First-principles data

At the PBEsol level, Ba<sub>3</sub>ZrTi<sub>2</sub>O<sub>9</sub> (space group P-3m1, No. 164) shows a theoretical smallest direct gap of 2.288 eV.
According to LDA, AlPb<sub>2</sub>VO<sub>6</sub> (space group Amm2, No. 38) (remark: doubtful) has a mean electron effective mass of 0.96 m_e.
According to PBEsol, PTaO<sub>4</sub> (space group Cmmm, No. 65) has a lowest optical phonon at the zone centre (negative if imaginary) of 120.9 cm⁻¹.
According to PBEsol, TiNbCu<sub>3</sub> (space group I4mm, No. 107) (+0.5% biaxial strain in the (001) plane) has a net magnetic moment of 0.04 μB/atom.